Calculated properties

harmonic transition-state theory on r²SCAN+rVV10//rev-vdW-DF2 gives O3* → O2* + O* on Ru(10-15) (remark: the same calculation in rev-vdW-DF2 missed its lab check on barriers; it probably has a faster way to split; no saddle, as the path falls straight to the products; further bonds break past the saddle) a log10 of the forward rate constant in s⁻¹ (200 °C) of 10.0, a log10 of the forward rate constant in s⁻¹ (300 °C) of 10.4, a log10 of the forward rate constant in s⁻¹ (400 °C) of 10.7, a log10 of the backward rate constant in s⁻¹ (300 °C, per site at unit coverages) of -19.7 and a log10 of the reaction probability per collision from the gas (300 °C) of 0.0. r²SCAN on HSE06 geometries predicts that the hydrogen–carbon complex (H_{i}–C_{Si}) in zinc blende SiGe (an ordered alloy, charge 0, spin 1/2, about C3v symmetry, nucleus: H with 1 C at 1.11 Å, part of the defect, 2.16 Å from the atom with the most spin) has an isotropic ¹H hyperfine coupling a of -24.1 MHz, an axial ¹H hyperfine coupling b (A∥ = a + 2b) of 17.7 MHz and a net spin on the atom (in its Voronoi cell) of 0.124 electrons. DFT (PBEsol) gives the band of the scissor of NH2 bonded to Si (5 modes per cell) at the reacting site before the step Mo(CO)6 → Mo(CO)5* + CO on (0001) surface of β-Si3N4 bearing 6.0 NH2 and 6.0 NH per square nanometer (1.5 nm² surface cell) (remark: such values missed their lab check in r2SCAN+rVV10) a harmonic wavenumber (intensity-weighted mean) of 1443 cm-1. harmonic transition-state theory on RPBE//rev-vdW-DF2 gives the reaction Ti(HF)(NH)F3* → Ti(NH)F3* + HF* on N/Ti-terminated TiN(100) (remark: freeing the products takes more than this barrier; a reactant or product has no intact minimum) a log10 of the forward rate constant in s⁻¹ (200 °C) of 11.8, a log10 of the forward rate constant in s⁻¹ (300 °C) of 12.0 and a log10 of the forward rate constant in s⁻¹ (400 °C) of 12.2. RPBE on r²SCAN geometries gives a neutral vacancy on the titanium sublattice in RuTi (space group #221) (remark: not checked against measurements) a formation energy (against bulk Ti) of 3.38 eV. optB88-vdW//rev-vdW-DF2 gives the decomposition of adsorbed SiHN(C(CH3)(NCH3))(CH3) to adsorbed N,N'-dimethylacetamidinate and adsorbed SiH over Si-terminated CoSi2(111) (Me-amd: N,N'-dimethylacetamidinate) (remark: not checked against measurements) a reaction energy (each species adsorbed separately) of 0.19 eV. r2SCAN meta-GGA gives Zn on N's site in HfN (space group Fm-3m) a Bader charge of Zn of -1.80 e, a magnetic moment of Zn of 0.0 μB, a relaxation volume of 12.9 Å³ and a shortest Zn-Hf distance of 2.40 Å. transition-state theory on r²SCAN+rVV10 gives the reaction In(CH3)3(g) → In(CH3)2* + CH3* (dissociative adsorption; In(CH3)2 goes to the N atom and CH3 to the Ga atom) at two bonded surface atoms (bare Ga and bare N) on clean GaN (11-20) facet (1.14 nm² supercell) (remark: this method missed its lab check on barriers; a lower path may exist) a log10 of the rate constant of crossing the barrier in s⁻¹ (from the adsorbed state, 700 °C) of 11.5, a log10 of the rate constant of crossing the barrier in s⁻¹ (from the adsorbed state, 900 °C) of 11.8 and a log10 of the rate constant of crossing the barrier in s⁻¹ (from the adsorbed state, 1100 °C) of 12.1.